In4Sn2TeS [I-4] was studied in r2SCAN, where its formation energy per atom equals -0.26 eV per atom.

S₂SnZn [C2/m, No. 12] was studied in r2SCAN, where its formation energy per atom equals -0.49 eV per atom.